{"compound": "tetragonal Ti3Au4Al", "space_group": "I4/mmm", "method": "r2SCAN", "plasma energy ħω_p [eV]": 3.76, "RMS Fermi velocity [×10⁵ m/s]": 4.74, "λ × ρ0 [×10⁻¹⁶ Ω m²]": 17.7, "lowest plasma frequency ωp [eV]": 1.46, "ħω_p (max) [eV]": 4.49, "ρλ product along the best axis [×10⁻¹⁶ Ω m²]": 12.8}